{"compound": "the reaction SiI3OC(CH3)(CHC(CH3)(O))* → acac* + SiI3* on Ni/Si-terminated NiSi(010) (axes b < a < c)", "system": "acac: acetylacetonate", "method": "r²SCAN+rVV10//rev-vdW-DF2", "remark": "not checked against measurements; a lower, chelated state may have been missed; an adsorbate has partly split", "reaction energy (each species adsorbed separately) [eV]": -1.64}
{"compound": "the gas-phase reaction MoCp2 + Si(OH)(CH3)(OSiH3)2 → MoH(OSi(CH3)(OSiH3)2)Cp2", "system": "second reactant: a molecular model of a silanol beside a methyl; surface modeled: a low-k organosilicate", "method": "ωB97X-D3(BJ)", "reaction entropy at 298 K and 1 bar [J/(mol K)]": -236.2, "zero-point contribution to the reaction enthalpy [kJ/mol]": 11.1}
{"compound": "Ge(100)-(2×1), with one I on each dimer atom", "system": "etch step (*Ge)2(*GeI)GeI + HF(g) → (*Ge)2(*GeI)GeF + HI(g) (HF replacing I), 1.28 nm² cell", "method": "rev-vdW-DF2//r²SCAN+rVV10", "remark": "not checked against measurements", "adsorption energy before reaction (negative if bound) [eV]": -0.17, "reaction energy (from the separated reactants to the separated products) [eV]": 0.49, "reaction energy (from the separated reactants to the adsorbed products, before desorption) [eV]": 0.18, "desorption energy of the gaseous product [eV]": 0.31}
{"compound": "the reaction CH3CH2CH3* → CH3CHCH3* + H* on W(110)", "method": "harmonic transition-state theory on RPBE//rev-vdW-DF2", "remark": "the reactant is unbound in this method, so this means little", "log10 of the forward rate constant in s⁻¹ (200 °C)": 4.5, "log10 of the forward rate constant in s⁻¹ (300 °C)": 5.9, "log10 of the forward rate constant in s⁻¹ (400 °C)": 6.9}
{"compound": "α-quartz SiO2", "space_group": "P3221", "system": "Sn-on-Si substitution next to a Hf-on-Si substitution (SnSi–HfSi), charge -1, spin 1/2, about C1 symmetry, nucleus: O with 1 Si at 1.58 Å and 1 Sn at 2.02 Å, 2.02 Å from the atom with the most spin", "method": "r²SCAN on HSE06 geometries", "remark": "a lower, rearranged state exists", "quadrupole coupling eQVzz/h of ¹⁷O [MHz]": 3.80, "net spin on the atom (in its Voronoi cell) [electrons]": 0.159}
{"compound": "O dangling bond (backed by two Al) near the interface of amorphous Al2O3 on monolayer MoS2", "system": "2.1 Å into the amorphous Al2O3 from interface 2, total charge 0, reaction: O-H → bare O + H on a nearby anion", "method": "RPBE", "remark": "one path at one site in one model; not checked against measurements", "forward barrier [eV]": 1.39, "reverse barrier [eV]": 0.54, "reaction energy (final less initial state) [eV]": 0.85}
{"compound": "clean (110)-oriented GaP surface", "system": "reaction AsH2C(CH3)3(g) → AsHC(CH3)3* + H* (dissociative adsorption; AsHC(CH3)3 goes to the Ga atom and H to the P atom) at two bonded surface atoms (bare Ga and bare P), 1.25 nm² supercell", "method": "transition-state theory on rev-vdW-DF2//r²SCAN+rVV10", "remark": "r2SCAN+rVV10 missed its lab check on barriers", "log10 of the rate constant of crossing the barrier in s⁻¹ (from the adsorbed state, 400 °C)": 6.0, "log10 of the rate constant of crossing the barrier in s⁻¹ (from the adsorbed state, 550 °C)": 7.3, "log10 of the rate constant of crossing the barrier in s⁻¹ (from the adsorbed state, 700 °C)": 8.2}
{"compound": "amorphous indium-gallium oxide (1:2 In:Ga)", "system": "O atom (bonded to 1 In and 3 Ga; 2.51 Å from the defect) at an O vacancy (charge +2; the missing O was bonded to 2 In and 2 Ga; nearest metals In at 2.0 Å, Ga at 2.3 Å, Ga at 2.4 Å, In at 2.5 Å and In at 3.5 Å)", "method": "LAK on r²SCAN geometries", "remark": "such values missed their lab check; a learned potential made the glass", "quadrupole coupling C_Q of ¹⁷O [MHz]": -2.10}
{"compound": "additional molybdenum atom in the amorphous Y2O3 matrix", "system": "averaged over the lowest-energy site in each cell", "method": "r²SCAN", "remark": "not checked against measurements; a learned potential made the glass", "transition level above valence band (+6/+5) [eV]": 1.24, "transition level above valence band (+5/+4) [eV]": 1.31, "transition level above valence band (+4/+3) [eV]": 2.10}
{"compound": "alpha-Al2O3", "space_group": "R-3c", "system": "Cl on O's site next to Ga on Al's site, charge 0, spin 1/2, about C1 symmetry, nucleus: O with 3 Al at 1.81 to 1.93 Å and 1 Ga at 1.90 Å, 1.9 Å from the atom with the most spin", "method": "HSE", "remark": "this charge is never the stable one", "principal ¹⁷O hyperfine value (smallest in size) [MHz]": -136, "principal ¹⁷O hyperfine value (middle in size) [MHz]": -136, "principal ¹⁷O hyperfine value (largest in size) [MHz]": -194, "core-polarization part of the isotropic ¹⁷O hyperfine coupling [MHz]": 13.6}
{"compound": "bilayer of a-Al2O3 on top of a-In3GaZn2O8", "system": "Al atom (bonded to 3 O at 1.76 to 1.86 Å and 1 Al at 2.77 Å; 1.5 Å from the defect's centre; 2.0 Å into the amorphous Al2O3 from the interface) at an O vacancy (charge 0; 2.1 Å into the amorphous Al2O3 from the interface) in a stack", "method": "r²SCAN ΔSCF on HSE06 geometries", "remark": "atoms' shifts narrowly missed their lab check; one small model of the interface; the frozen core made Al's shifts 12% off in test molecules", "core-level Al 2p binding-energy shift (relative to the mean line inside the amorphous Al2O3 without the defect) [eV]": -1.04}
{"compound": "fluorinated wurtzite ZnO(10-10) (F coverage 11.9 nm⁻²)", "system": "O atom (in C5H7O2; bonded to C, and to 2 Zn of the surface) of reacted acetylacetone (enol) (split into C5H7O2 (on Zn) and H (on O)), adsorbed at an areal density of 0.75/nm²", "method": "HSE06 ΔSCF on r²SCAN+rVV10 geometries", "remark": "its lab check passed, but had no case like this; the surface is metastable, as it has a lower form; other products may be lower", "core-level O 1s binding energy (from the vacuum level of the adsorbate-free surface, calibrated to one measured line) [eV]": 538.15, "core-level O 1s binding-energy shift (relative to the substrate's own line) [eV]": 0.90}
{"compound": "adsorbate-free β-phase Ga2O3(010)", "system": "ordered monolayer of the carboxylic acid C13H26O2 (R-COOH → RCOO* + H*, R = dodecyl, H* on a surface anion), coverage 4.37 molecules nm⁻², 3 per surface cell", "method": "rev-vdW-DF2", "remark": "this kind of calculation missed its lab check", "monolayer thickness (from the uncoated surface's top atom to the molecules', not counting H) [Å]": 14.0}
{"compound": "wurtzite GaN", "space_group": "P63mc", "system": "F at an interstitial site next to a Sc-on-Ga substitution (F(i)–Sc(Ga)), total magnetization (μB): 1 for q = 0, 0 for q = -1", "method": "HISS + one-dimensional multiphonon theory with HSE06 coupling", "remark": "one charge is never the lowest (negative U); one vibration describes it poorly; from an extrapolated curve; other routes probably dominate; such values missed their lab check badly, and real capture can be far faster", "direct multiphonon capture cross-section at 300 K (hole capture at charge -1) [cm²]": 1.6e-15}
{"compound": "the aqueous cleavage of the Si-O bond of SiH(CH3)2-OSiH3 (a cluster model of a silylated oxide or low-k film) by HF2⁻", "system": "3 further explicit waters, etchant at 1 mol/L, associative path", "method": "B3LYP-D4/C-PCM", "remark": "this method missed its lab check", "Gibbs energy rise at 25 °C (between the two points that set ωB97M-V's barrier) [kJ/mol]": 82.6}
{"compound": "α-PbO2 phase of TiO2 with 1 V substituting for Ti and 1 N for O per 16-formula-unit cell", "system": "most favorable arrangement found, no external stress", "method": "DFT-LDA", "remark": "the same calculation in r2SCAN+rVV10 missed its lab check; these methods wrongly put other TiO2 phases below rutile; the α-PbO2-type cell's phonons weren't tested", "energy relative to the rutile phase [meV per formula unit]": -25.3}
{"compound": "inward diffusion of F at the Al-terminated NiAl(100) surface", "system": "1.5 F atoms/nm², from its most stable site on the surface to that up to 2.15 Å deep", "method": "BEEF-vdW + harmonic transition-state theory on rescaled rev-vdW-DF2 geometries and vibrations", "remark": "not checked against measurements", "log10 of the rate constant in s⁻¹ (200 °C)": -37.8, "log10 of the rate constant in s⁻¹ (300 °C)": -29.1, "log10 of the rate constant in s⁻¹ (400 °C)": -23.0}
{"compound": "reaction Rh(EtCp)(CO)2* → Rh(cyclo[C(CHCH3)CHCHCHCH])(CO)2* + H* on Rh(111) precovered with 7.6 CO per nm²", "system": "surface cell area 1.57 nm²", "method": "harmonic transition-state theory on rev-vdW-DF2", "remark": "this method missed its lab check on clean surfaces' barriers; may be too fast, as any rise to the separated fragments isn't counted", "log10 of the forward rate constant in s⁻¹ (200 °C)": 6.8, "log10 of the forward rate constant in s⁻¹ (300 °C)": 7.7, "log10 of the forward rate constant in s⁻¹ (400 °C)": 8.4}
{"compound": "Mo", "space_group": "Im-3m", "system": "random distribution of Sn on the Mo sublattice, N_defects/N_sites = 12.0/100", "method": "r²SCAN on PBEsol geometries", "rough share of the projected density of states at the Fermi level (on Mo) [%]": 96, "rough share of the projected density of states at the Fermi level (on Sn) [%]": 4}
{"compound": "α-BeO", "system": "O vacancy defect next to a B-on-Be substitution (VO–BBe), charge +1, atom: O with 1 B at 1.53 Å and 3 Be at 1.71 to 1.74 Å, 1.5 Å from the defect", "method": "PBEsol ΔSCF on r²SCAN geometries", "remark": "such values missed their lab check", "core-level O 1s binding-energy shift (relative to the perfect crystal) [eV]": 1.23}
{"compound": "adsorbate-free Si(100) with tilted dimers in a p(2×2) arrangement", "system": "band of the symmetric N-C stretch of CH3 bonded to N (the lower in wavenumber of 2 such; one mode per cell) at the reacting site after the step HfCp(NMe2)3 → Hf(C5H5)(NMe2)2* + NMe2*, cell area 1.2 nm²", "method": "rev-vdW-DF2", "remark": "the product may have lower forms", "mean length of the stretching bonds [Å]": 1.485}
{"compound": "gas-phase ion-pair formation e⁻ + SiF3(NEt2) → SiF2(NEt2)⁺ + F⁻ + e⁻", "method": "CCSD(T)//ωB97X-D3(BJ)", "remark": "not checked against measurements", "thermochemical threshold energy at 0 K [eV]": 10.60}
{"compound": "gas-phase reaction Pt(C5Me5)2 → Pt(C5Me5) + C5Me5", "method": "a collision-limit estimate on ωB97M-V//PBE0-D3(BJ)", "remark": "not checked against measurements", "log10 of an upper bound on the high-pressure rate constant in s⁻¹ (200 °C)": -16.2, "log10 of an upper bound on the high-pressure rate constant in s⁻¹ (300 °C)": -9.8, "log10 of an upper bound on the high-pressure rate constant in s⁻¹ (400 °C)": -5.2}
{"compound": "amorphous indium gallium zinc oxide with an atomic ratio of In:Ga:Zn = 1:1:4", "system": "O atom (bonded to 2 In and 2 Zn at 2.02 to 2.23 Å), defect-free quenched configuration #6", "method": "LAK on r²SCAN geometries", "remark": "such values missed their lab check; a learned potential made the glass", "quadrupole coupling C_Q of ¹⁷O [MHz]": -3.16}
{"compound": "HfSSe (Se-Hf-S from the bottom) on ZrS2 bilayer with the top layer displaced halfway from the AbC AbC toward the AbC BcA stacking", "system": "atomic planes listed from the bottom, A/B/C for anions, layers strained to share one in-plane unit cell", "method": "DFT-LDA", "remark": "not checked against measurements", "energy relative to AbC AbC stacking [meV per unit cell]": 36.30, "interlayer spacing between the facing atomic planes [Å]": 2.992, "electrostatic potential step (vacuum above minus below) [mV]": 115.6}
{"compound": "atomic H adsorbed on Al/Sc-terminated Al3Sc(111) precovered with 2.5 Me-amd per nm²", "system": "2.03 nm² cell, Me-amd: N,N'-dimethylacetamidinate", "method": "RPBE//rev-vdW-DF2", "remark": "the same calculation in rev-vdW-DF2 missed its lab check on clean surfaces; the clean surface's cell may differ in width", "change in adsorption energy from the clean surface (positive if weaker) [eV]": 0.07}
{"compound": "clean rutile GeO2(110) slab", "system": "ordered monolayer of the amine C12H27N (R-NH2 → RNH2*, R = dodecyl), coverage 2.8 molecules nm⁻², 1 per surface cell", "method": "BEEF-vdW on rev-vdW-DF2 geometries", "remark": "not checked against measurements; sensitive to the slab's thickness", "reaction energy per molecule (from the uncoated surface and the gas, negative if favourable) [eV]": -2.11}
{"compound": "4H-SiC", "space_group": "P63mc", "system": "Mg-on-Si substitution next to a Ga-on-Si substitution (MgSi–GaSi), 4H polytype, charge -1, spin 1, on the hexagonal site of Si and the quasi-cubic site of Si, about C1 symmetry, nucleus: Si with 4 C at 1.81 to 1.89 Å, 1.81 Å from the atom with the most spin", "method": "DD-PBE0 on HSE06 geometries", "remark": "the ground state is unsure", "net spin on the atom (in its Voronoi cell) [electrons]": 0.006}
{"compound": "amorphous Ga-Zn oxide (Ga:Zn = 5:1)", "system": "O atom (bonded to 3 Ga; 3.65 Å from the defect) at interstitial H (charge -1; as a hydroxyl; nearest metals Ga at 2.2 Å, Zn at 2.5 Å, Ga at 2.5 Å, Ga at 2.7 Å and Ga at 3.1 Å)", "method": "HSE06 on r²SCAN geometries", "remark": "such values missed their lab check; a learned potential made the glass; metals trap two of the electrons; includes a lasting rearrangement of the glass", "quadrupole coupling C_Q of ¹⁷O [MHz]": 3.84}
{"compound": "oxidation in aqueous solution of the Si-Si bond in SiHF-Si on an edge of a ten-silicon-atom cage capped with H, mimicking a (100) face, by H2O2 together with HF", "system": "1 mol dm⁻³ preassociated etchant, 3 further water molecules treated explicitly, oxidation in more than one elementary step", "method": "r²SCAN-D4/SMD//B3LYP-D4", "remark": "this method missed its lab check", "Gibbs energy barrier at 25 °C (largest rise from the reactants or any minimum reached first) [kJ/mol]": 45.2, "log10 of the Eyring rate per bond in s⁻¹ (25 °C, 1 mol/L of preassociated etchant)": 4.9}
{"compound": "gaseous ScCl3(NCMe)⁻", "system": "doublet, rearranged, anion of: (acetonitrile)trichloroscandium", "method": "ωB97X-D3(BJ)", "zero-point energy [eV]": 1.349}
{"compound": "PH3 on bare t-W2N(001) (β-Mo2N structure type)", "system": "coverage 0.68 × 10¹⁴ cm⁻², molecular state", "method": "r²SCAN+rVV10", "remark": "the surface is metastable, as it has a lower form; at best metastable, as a reacted form is lower in r2SCAN+rVV10", "shortest bond from adsorbate P to surface W [Å]": 2.47, "largest change in P-H bond length on adsorption [Å]": -0.006}